KBH4 (P63mc) | r2SCAN meta-GGA | crystallographic density Dx 1.10 g cm⁻³ | E_compound − E_competing phases 13 meV atom⁻¹ | atomization energy per atom 3.17 eV per atom; vs expt.: KBH4 (cubic, Fm-3m): density 1178 kg/m³ (298 K)
Pb3Bi2O3 (P21/m) | r2SCAN+rVV10 | crystallographic density Dx 9.10 g cm⁻³ | E_compound − E_competing phases 70 meV atom⁻¹ | atomization energy per atom 3.72 eV per atom | total DOS at the Fermi energy 0.01 per eV per atom
tetragonal BBiMgPd₆ (P4/nmm) | r2SCAN meta-GGA | crystallographic density Dx 10.51 g cm⁻³ | atomization energy per atom 4.27 eV per atom | total DOS at the Fermi energy 0.569 per eV per atom
Na4BiH (P-6) | r2SCAN meta-GGA | crystallographic density Dx 2.85 g cm⁻³ | E_compound − E_competing phases 157 meV atom⁻¹
Na4AuBi5 (P4/mmm) | r2SCAN+rVV10 | crystallographic density Dx 8.11 g cm⁻³ | E_compound − E_competing phases 87 meV atom⁻¹ | atomization energy per atom 2.34 eV per atom | total DOS at the Fermi energy 0.38 per eV per atom
HgCrO4 (I41/amd) | r2SCAN+rVV10 | crystallographic density Dx 6.58 g cm⁻³ | atomization energy per atom 3.95 eV per atom; vs expt.: HgCrO4 (monoclinic): density 6.06 g/cm³ (298 K)
Hg3Ga2Te5Br2 (Amm2) | vdW-DF-cx | crystallographic density Dx 6.56 g cm⁻³
orthorhombic Ca₃O₇Ti₂ (Cmc2₁) | r2SCAN+rVV10 | crystallographic density Dx 3.85 g cm⁻³ | E_compound − E_competing phases 12 meV atom⁻¹ | atomization energy per atom 6.50 eV per atom; vs expt.: density 3.75 g/cm³ (annealed at 1200 C)
rhombohedral CaMgO₆Sn₂ (R3) | r2SCAN meta-GGA | crystallographic density Dx 5.40 g cm⁻³ | E_compound − E_competing phases 25 meV atom⁻¹ | atomization energy per atom 5.10 eV per atom
trigonal Ge₂I₂Te (P-3m1) | r2SCAN+D4 | crystallographic density Dx 5.42 g cm⁻³ | E_compound − E_competing phases 39 meV atom⁻¹
orthorhombic LiN₂Sr (Amm2) | r2SCAN meta-GGA | crystallographic density Dx 3.85 g cm⁻³ | E_compound − E_competing phases 166 meV atom⁻¹ | atomization energy per atom 3.67 eV per atom | total DOS at the Fermi energy 0.32 per eV per atom
tetragonal AuNaZn (P4/nmm) | DFT (PBE) | crystallographic density Dx 7.16 g cm⁻³ | E_compound − E_competing phases -17 meV atom⁻¹ | atomization energy per atom 2.00 eV per atom | total DOS at the Fermi energy 0.28 per eV per atom
rhombohedral As₂MoRu₂Ti (R3m) | r2SCAN meta-GGA | crystallographic density Dx 8.21 g cm⁻³ | atomization energy per atom 5.28 eV per atom
hexagonal BiCuSnSr₃Te₆ (P6₃) | r2SCAN meta-GGA | crystallographic density Dx 5.61 g cm⁻³ | atomization energy per atom 3.35 eV per atom
tetragonal HgRuSc₂ (P4/mmm) | r2SCAN meta-GGA | crystallographic density Dx 8.62 g cm⁻³ | E_compound − E_competing phases -24 meV atom⁻¹ | atomization energy per atom 4.32 eV per atom | total DOS at the Fermi energy 0.46 per eV per atom
Ti2Sb (I4/mmm) | r2SCAN meta-GGA | crystallographic density Dx 6.37 g cm⁻³ | E_compound − E_competing phases -24 meV atom⁻¹ | atomization energy per atom 4.52 eV per atom | total DOS at the Fermi energy 0.70 per eV per atom
rhombohedral As₆IrLi₃ (R-3c) | r2SCAN+D4 | crystallographic density Dx 5.65 g cm⁻³ | E_compound − E_competing phases 245 meV atom⁻¹ | total DOS at the Fermi energy 0.04 per eV per atom
yavapaiite-type BaGeO₈P₂ | r2SCAN meta-GGA | crystallographic density Dx 4.24 g cm⁻³ | atomization energy per atom 5.51 eV per atom
cubic LiLuPd₂ (Fm-3m) | r2SCAN meta-GGA | crystallographic density Dx 9.57 g cm⁻³ | E_compound − E_competing phases 27 meV atom⁻¹ | atomization energy per atom 4.24 eV per atom | total DOS at the Fermi energy 0.37 per eV per atom
delafossite CuTaN2 (R-3m) | r2SCAN meta-GGA | crystallographic density Dx 9.14 g cm⁻³ | E_compound − E_competing phases 147 meV atom⁻¹ | atomization energy per atom 6.04 eV per atom
cubic BaCd₂ (Fd-3m) | r2SCAN+rVV10 | crystallographic density Dx 6.76 g cm⁻³ | E_compound − E_competing phases 54 meV atom⁻¹ | atomization energy per atom 1.95 eV per atom | total DOS at the Fermi energy 1.04 per eV per atom
hexagonal NaPZn (P6₃/mmc) | rev-vdW-DF2 | crystallographic density Dx 3.30 g cm⁻³ | E_compound − E_competing phases -93 meV atom⁻¹
orthorhombic KNbO₆Te (Pnma) | r2SCAN meta-GGA | crystallographic density Dx 4.34 g cm⁻³ | E_compound − E_competing phases -59 meV atom⁻¹ | atomization energy per atom 4.99 eV per atom
rhombohedral Ca₂ClN (R-3m) | r2SCAN meta-GGA | crystallographic density Dx 2.84 g cm⁻³ | E_compound − E_competing phases -135 meV atom⁻¹ | atomization energy per atom 4.39 eV per atom